{"formula": "the reaction Al(CH3)3* + MoO2F2* → Al(CH3)3F* + MoO2F* on Mo(110)", "xc": "r2SCAN+rVV10//rev-vdW-DF2", "remark": "the same calculation in rev-vdW-DF2 missed its lab check; only an estimate, as no saddle converged; further bonds break past the saddle", "energy barrier measured from the isolated adsorbed reactants [eV]": 0.41}
{"formula": "the reaction NH2* + O* → NH* + OH* on Ru(10-15)", "xc": "r2SCAN+rVV10//rev-vdW-DF2", "remark": "the same calculation in rev-vdW-DF2 missed its lab check", "energy barrier measured from the isolated adsorbed reactants [eV]": 1.61}